| compound | space group | system | method | remark | result |
|---|---|---|---|---|---|
| Mn3PdPt4 | Cmmm | - | r2SCAN+SOC | - | μ_orb of Pd (spins ∥ a) 0.010 μB |
| Ti2CCl2/1L PbI2 contact | - | - | r2SCAN+rVV10 with HSE06 band edges | this method failed a lab check: a barrier's change between two contacts, against spectra | n-SBH 0.63 eV |
| AgInTeS | Cc | Mn on In's site, in the growth that favours it most | r2SCAN+rVV10 with HSE06 band edges | further charges may be stable | formation energy at the VBM for charge state -1 1.40 eV |
| tetragonal SrCaSbF2 | I4mm | - | r2SCAN | - | luminous transmittance T_lum for a 10 nm thin film 83 % |
| orthorhombic mercury monohydride | Fddd | - | r2SCAN+rVV10 | - | principal EFG component V_zz at the Hg site 13.5 ×10²¹ V/m²; EFG asymmetry parameter η at the Hg site 0.26; magnitude of the Hg quadrupole coupling constant 126 MHz; highest zero-field quadrupole resonance frequency of the Hg nuclei 63.8 MHz |
| monoclinic BiVO4 (010)/cubic Rb2PtCl6 (100) heterointerface | - | - | r2SCAN+rVV10 with HSE06 band edges | this method missed its lab check | conduction band offset (BiVO4 relative to Rb2PtCl6) -0.77 eV |
| hexagonal AgAuAl2O4 | P-6m2 | conduction electrons | HSE06+SOC | - | Seebeck coefficient α for a doping density of 1e+21/cm³ at room temperature -24 uV/K |
| orthorhombic YMgCrS4 | Imma | - | r2SCAN+SOC | - | μ_orb of Cr (spins ∥ a) -0.017 μB; m_orb(Cr) for M ∥ b -0.017 μB |